Within PBEsol on HSE06 geometries, Mn_Hf in ordered Hf0.5Zr0.5O2 (Pc) (polar orthorhombic phase, Hf and Zr in alternate (001) planes, charge 0, spin 3/2, about C1 symmetry, nucleus: O with 1 Mn at 1.92 Å, 1 Hf at 2.23 Å and 1 Zr at 2.24 Å, 1.92 Å from the atom with the most spin) is found to have a ¹⁷O isotropic hyperfine coupling constant of 0.07 MHz, an electron–nuclear dipolar coupling constant T for ¹⁷O (A∥ = A_iso + 2T) of 4.23 MHz, a ¹⁷O C_Q of -4.42 MHz and a Voronoi spin population of the atom of 0.065 electrons.
Within DD-PBE0 on HSE06 geometries, the H_i-Y_Ti associate in anatase (TiO2) (charge +1, spin 1/2, about Cs symmetry, nucleus: O with 3 Ti at 1.92 to 1.99 Å, 2.69 Å from the atom with the most spin, mean of 2 alike) (remark: a lower, rearranged state exists; the sign means little, as η is near 1) is found to have a ¹⁷O C_Q of 1.14 MHz.
A C atom (in a molecule with no bond to the surface; bonded to H and 2 C; one of 5 alike) of intact adsorbed aniline on 1 ML H(fcc)/Ru(0001) (coverage 0.99 per nm²) was studied in RPBE ΔSCF on r²SCAN+rVV10 geometries (remark: not checked against measurements), where its core-level C 1s binding-energy shift (relative to C bonded to H and 2 C in gaseous aniline, a mean over 5 such atoms, after adding the adsorbate-free surface's work function) equals -1.14 eV.
the aqueous conversion of [Mg(SO4)(OH)(H2O)4]⁻ (octahedral, singlet, ligand bound by 1 sulfuryl O) to [Mg(SO4)(OH)(H2O)3]⁻ (trigonal bipyramidal, singlet, ligand bound by 1 sulfuryl O) (balanced by liquid water; ligand, in any protonation state: sulfate) was studied in PBE0-D3(BJ)/SMD//B3LYP-D4 with no outer waters (remark: not checked against measurements), where its ΔG°(25 °C) equals -4.2 kJ/mol.
Within HSE06 hybrid DFT, N on O's site near the interface of Al2O3 on Al0.25Ga0.75N(0001) (1.7 Å into the amorphous Al2O3 from interface 2, the N face, (000-1), of Al0.25Ga0.75N against Al2O3, at a site bonded to 3 Al) (remark: one site in one model) is found to have a net spin moment of the cell at charge +3 of 0.00 μ_B, a nearest-neighbor distance of the N atom, to O, charge state +3 of 1.209 Å and an IAO partial charge on N (charge state +3) of -0.13 e.
Within r2SCAN meta-GGA, the F_i-Vac_Si associate in 4H-SiC (P63mc) (on the hexagonal site of Si, net spin 0 μB at charge +1 and 1 μB at charge 0) (remark: the same atoms are lower as another defect; the spin is unsure; this method missed its lab check) is found to have a transition level ε(+/0) measured from the VBM of 0.02 eV and a transition level ε(+/0) measured down from the CBM of 2.58 eV.
an unsupported (100) nanosheet of 7 cation layers taken from cubic rock-salt MgO (Fm-3m) (3×3 cell, bare, doped with 1 Be for Mg per 79 Å² cell, dopants in the second cation layer) was studied in r²SCAN+rVV10 (remark: not checked against measurements), where its solution energy (taking up wurtzite BeO and giving off rock-salt MgO) equals 1.677 eV per Be and its dopant-induced shift in the vacuum-level step ΔE_vac (dopant side minus far side) equals -0.32 eV.
Within rev-vdW-DF2, single-layer PtS2 stacked on polar single-layer Ga2Te3 with the α-In2Se3 structure (2×2 on √3×√3 cells, rotated by 30°, the polar layer strained to fit, the polar layer's dipole towards PtS2, which lies on its fourfold side) (remark: not checked against measurements; rough, as the gap is nearly or fully closed) is found to have a theoretical band-gap energy of 0.01 eV.
Within LDA + Kubo-Greenwood on PBEsol geometries, randomly placed Nb atoms on Mo sites in Mo (Im-3m) (12.0 per 100 lattice sites, atoms at rest, averaged over directions) is found to have an electrical resistivity in the T → 0 limit of 3.0 μΩ cm and a ratio of residual resistivity ρ_0 to defect content of 0.25 μΩ cm per % of sites.
Within DD-RSH-CAM, C_As in cubic ordered AlSb0.75As0.25 (P-43m) (an ordered alloy) (remark: this method missed its lab check) is found to have a maximum stable charge state of 0.00 e and a lowest stable charge state of -1 e.
the reactant complex of the gas-phase protolysis Ru(NH2)2Cl2 + NH3 → Ru(NH2)3Cl + HCl (singlet) was studied in r²SCAN-D4//ωB97X-D3(BJ) (remark: not checked against measurements), where its ΔH_298 with respect to the isolated reactants equals -130.2 kJ/mol.
Within r2SCAN meta-GGA, O_As in AlAs (charge -1, Cs symmetry, local vibrational mode: the 8th highest of 8, mostly of atoms other than the defect's O, in a phonon gap) (remark: its lab check passed, but had no case like this) is found to have a harmonic wavenumber shift Δν on substituting ¹⁸O for ¹⁶O at the defect's oxygen site of -1.3 1/cm.
Within PBE0-D3(BJ)//ωB97X-D3(BJ), the reactant complex of the gas-phase abstraction Co(tmeda)Cl2 + O → Co(CH3N(CH2)CH2CH2N(CH3)CH3)Cl2 + OH (quartet; tmeda: tetramethylethylenediamine) (remark: not checked against measurements) is found to have a ΔH_298 with respect to the isolated reactants of -124.9 kJ/mol.
the layered Ruddlesden-Popper perovskite Ba4Zr3O10 ((001) film at -2% biaxial strain, space group Cmce, the ideal Ruddlesden-Popper cell's axes a ≤ b) was studied in DFT (PBEsol) (remark: the same calculation in r2SCAN+rVV10 missed its lab check; the Ruddlesden-Popper cell can't hold tilts that may lower it; r2SCAN+rVV10 missed a lab check of how strain shifts anatase's soft mode), where its soft phonon frequency for polarization along a equals 117 1/cm, its frequency of the soft mode polarized along b equals 117 1/cm, its c-axis soft-mode frequency equals 147 1/cm, its soft-mode fraction of the ionic dielectric constant along a equals 0.23, its Δε_soft/ε_ion along b equals 0.23 and its proportion of the ionic dielectric response along c arising from the soft phonon equals 0.32.
O interstitial near the amorphous HfO2/amorphous In2O3 interface (2.3 Å into the amorphous In2O3 from interface 2, bonded to 1 In + 1 O at charge +2, bonded to 3 In at charge -2, Fermi level at the VBM of amorphous In2O3, against O2 molecules) was studied in HISS (remark: one site in one model; not converged with the cell's size; not checked against measurements), where its defect formation energy in charge state +2 equals -2.34 eV and its defect formation energy in charge state +1 equals -0.79 eV.
A Ga atom (bonded to 3 N at 1.96 to 1.98 Å; 1.9 Å from the defect's centre; 5.8 Å into the Al0.25Ga0.75N from the interface at the metal face (0001) of Al0.25Ga0.75N) at an N vacancy (charge +1; 5.8 Å into the Al0.25Ga0.75N from the interface at the N face (000-1) of Al0.25Ga0.75N) in a stack of Si3N4 on polar-face Al0.25Ga0.75N was studied in HSE06 ΔSCF (remark: atoms' shifts narrowly missed their lab check; one small model of the interface), where its Ga 2p binding energy shift referenced to the average in the interior of defect-free Al0.25Ga0.75N equals 0.32 eV.
The Li_Zn-Li_Zn associate in ZnO (charge -1, spin 1/2, about C1 symmetry, nucleus: O with 3 Zn at 1.93 to 1.94 Å and 1 Li at 1.95 Å, 3.0 Å from the atom with the most spin) was studied in r²SCAN on HSE06 geometries, where its ¹⁷O C_Q equals 2.29 MHz and its Voronoi spin population of the atom equals 0.056 electrons.
HF cleavage of Si-C in Si(OH)3-C6H5(aq), a cluster model of a low-κ film as made or after plasma (3 further explicit waters, etchant at 1 mol/L, direct path with no adduct) was studied in LC-ωPBE-D3(BJ)/SMD//B3LYP-D4 (remark: this method missed its lab check), where its Gibbs free energy barrier at 25 °C (largest rise from the reactants or any preceding minimum) equals 129.2 kJ/mol and its log10 of the reaction rate per bond in 1/s from the Eyring equation at 25 °C with 1 M etchant equals -9.8.
Ca_La in rhombohedral perovskite LaAlO3 (in its lowest form at each charge) was studied in HSEsol (remark: not checked against measurements), where its transition level ε(+/0) measured from the VBM equals 0.10 eV.
Within r2SCAN meta-GGA, a Ga atom (bonded to 4 O; 2.63 Å from the defect) at interstitial H (charge -1; as H on metal; nearest metals Ga at 1.5 Å, Ga at 2.2 Å, Ga at 2.6 Å, Ga at 3.2 Å and Ga at 3.3 Å) in In-Ga-O in the amorphous phase (In:Ga at. ratio 1:5) (remark: such values missed their lab check; a learned potential made the glass; usually not the lowest form at this charge) is found to have a gallium-71 quadrupolar coupling C_Q of 27.8 MHz and a quadrupolar asymmetry of 0.84.
The etch step (*Si)SiF3 + Br(g) → *Si• + SiBrF3(g) (Br• breaking the last Si-Si back bond; once the site has reacted with 2 F2) on Si(111) covered by 1 ML F (one per top Si atom) (1.15 nm² cell) was studied in HSE06-D3(BJ)//r²SCAN+rVV10 with a ωB97M-V cluster correction (remark: r2SCAN+rVV10 missed its lab check on barriers; an adsorbed atom starts beneath the surface; its electronic state is in doubt; semilocal DFT tends to lower or remove radicals' barriers), where its energy barrier from the adsorbed state equals 0.51 eV.
Within LAK on r²SCAN geometries, an O atom (bonded to 3 In and 1 Zn; 2.66 Å from the defect) at an O vacancy with one H 4.4 Å away (charge +1; as H on metal; the missing O was bonded to 2 Ga and 1 Zn; the metals nearest to the vacant site are Ga at 1.8 Å, Ga at 2.0 Å, Zn at 2.7 Å, Zn at 2.9 Å and Zn at 3.2 Å) in InGaZnO4 quenched into the amorphous state at 3 K ps⁻¹ (remark: such values missed their lab check; a learned potential made the glass) is found to have an electric quadrupole coupling constant C_Q of the O-17 nucleus of -1.38 MHz.
the reaction Rh(EtCp)(chd)* + O* → Rh(cyclo[CH2CHCHCHCHCH])(EtCp)* + OH* on Rh(211) precovered with 7.9 O per nm² (1.78 nm² cell, chd: 1,3-cyclohexadiene) was studied in harmonic transition-state theory on r²SCAN+rVV10//rev-vdW-DF2 (remark: the same calculation in rev-vdW-DF2 missed its lab check on clean surfaces' barriers; the layer rearranges into a higher form than its reference, and a lower one may exist; an adsorbate's ring lies on the surface, and has nearly left its metal; the surface itself rearranges; the barrier may be too low, as DFT didn't follow the whole path; the slab's lower magnetic state isn't used; may be too fast, as any rise to the separated fragments isn't counted), where its log10(k_f/s⁻¹) at 200 °C, per site at unit coverages equals 8.1, its log10(k_f/s⁻¹) at 300 °C, per site at unit coverages equals 9.0 and its log10(k_f/s⁻¹) at 400 °C, per site at unit coverages equals 9.7.
Within PBEsol on HSE06 geometries, the H_i-Mg_Ti associate in tetragonal SrTiO3 (I4/mcm) (charge 0, spin 1/2, about C1 symmetry, nucleus: Sr with 12 O at 2.61 to 2.92 Å, 2.81 Å from the atom with the most spin) (remark: this charge is never the stable one; some of the distortion may be the host's own) is found to have a ⁸⁷Sr quadrupolar coupling constant C_Q of 14.9 MHz and a Voronoi spin population of the atom of -0.002 electrons.
Within B3LYP-D4/C-PCM, the third intermediate in the aqueous cleavage of the Si-O bond of SiF3-OSn(OH)3 (a cluster model of a silicate of Sn) by water (helped by H3PO4) (3 further explicit waters, etchant at 1 mol/L, associative path; at this point: adduct) is found to have a Si(central)–O(leaving) bond length of 1.705 Å.
Cl at a regular As–As bond near the interface of Al2O3 on In0.5Ga0.5As(001) with an As-terminated surface (1.2 Å into the In0.5Ga0.5As from interface 1, the upper As-terminated (001) face of In0.5Ga0.5As against Al2O3) was studied in HISS (remark: one site in one model; includes a wider rearrangement of the stack; not checked against measurements), where its E_bind of Cl (isolated-atom reference, positive = stable against loss of the atom), same charge +2 with and without the atom equals 2.49 eV and its E_bind of Cl (isolated-atom reference, positive = stable against loss of the atom), same charge +1 with and without the atom equals 2.40 eV.
Within rev-vdW-DF2, solid Sn(tBu)2(OAc)2 (molecular crystal, space group P21/c, 4 formula units per primitive cell) (remark: this method missed its lab check on differences between like compounds) is found to have a ZPE correction to the sublimation energy of -4.8 kJ/mol.
H_i in wurtzite BeO (net spin 1 μB at charge 0 and 0 μB at charge -1) was studied in r²SCAN + one-dimensional multiphonon theory with HSE06 coupling (remark: one charge is never the lowest (negative U); such values missed their lab check badly, and real capture can be far faster), where its direct multiphonon electron capture cross-section at 300 K, charge state 0 equals 1.3e-17 cm².
N in-diffusion at the ferromagnetic Co(0001) surface (the most weakly bound atom of an adsorbed layer of 4.2 N atoms/nm² (2 per cell), with the others left on the surface, from its most stable site on the surface to that up to 2.15 Å deep) was studied in BEEF-vdW on rescaled rev-vdW-DF2 geometries (remark: not checked against measurements; a lower route may have been missed), where its overall barrier height excluding zero-point energy equals 1.42 eV.
Within r²SCAN with HSE06 band edges, Ca_In in InN (with chemical potentials relative to the elements of -2.43 eV for Ca and 0 eV for In) (remark: an unsure finite-size correction; not checked against measurements) is found to have an E_form at the VBM (q = 0) of 2.71 eV, an E_form at the VBM (q = -1) of 2.92 eV and a defect formation energy E^f for a mid-gap Fermi level of 2.58 eV.
Within r²SCAN-D4//ωB97X-D3(BJ), the gas-phase dissociative electron attachment e⁻ + NbPhCl4 → NbCl4⁻ + Ph (remark: not checked against measurements) is found to have a thermochemical threshold at 0 K of -0.33 eV.
Within rev-vdW-DF2, an ordered monolayer of the alcohol C12H26O (R-OH → RO* + H*, R = dodecyl, H* on a surface anion) on pristine MgO(100) (4.55 molecules per nm², 2 per cell) (remark: this kind of calculation missed its lab check; such tilts were far too large; protons moved, so the layer isn't quite the equation's product) is found to have a mean chain tilt from the substrate normal of 39 °.